a free-standing (001) film of 8 cation layers cut from tetragonal (P42/nmc) ZrO2, indexed on a 3.6 × 3.6 × 5.2 Å cell, bare
functional: HSE06 on r²SCAN+rVV10 geometries
remark: not checked against measurements
E_surf (mean of both faces): 1.27 J/m²
relative energy ΔE referenced to monoclinic P21/c bulk: 352.3 meV per cation
relative energy of the parent bulk polymorph, referenced to bulk monoclinic P21/c: 95.3 meV per cation
absolute vacuum-level difference between the two surfaces: 0.00 eV

GaF₃ (amorphous), reaction GaCl* + F* + HCl(g) → GaCl2* + HF(g) at a top Ga atom (originally bonded to 5 F), surface unit cell of 1.39 nm²
functional: HSE06-D3(BJ)//r²SCAN+rVV10
remark: not checked against measurements; a state may be metastable; one site of one small amorphous model
energy of reaction for ligand uptake: -0.21 eV